DFT results

Within transition-state theory on HSE06-D3(BJ)//r2SCAN+rVV10, bis(ethylcyclopentadienyl)ruthenium adsorbed on a full inhibitor layer of acetic acid (bound by AcOH + OH* → C2H3O2* + H2O; 5.4 per nm²) on a-Al₂O₃ (7.2 OH/nm²) (1.11 nm² cell, gas at 10 Pa) (remark: not checked against measurements; crowded by its periodic images; one patch of a glass that a learned potential made; the reference layer relaxed to a lower form; the slab has a lower form; with estimated vibrations) is found to have a common logarithm of the fraction of sites occupied by the intact molecule at equilibrium at 250 °C, disregarding reactions of -7.0. (benzene)(1,3-cyclohexadiene)ruthenium adsorbed on a full inhibitor layer of acetic acid (bound by AcOH + OH* → C2H3O2* + H2O; 0.7 per nm²) on methylated amorphous SiO₂ as a model for SiOCH, with 2.8 Si–CH₃ nm⁻² and 1.4 OH nm⁻² (1.45 nm² cell, gas at 10 Pa) was studied in transition-state theory on r2SCAN+rVV10 (remark: not checked against measurements; one patch of a glass that a learned potential made; the slab may have a lower form; with estimated vibrations), where its common logarithm of the fraction of sites occupied by the intact molecule at equilibrium at 250 °C, disregarding reactions equals -9.0.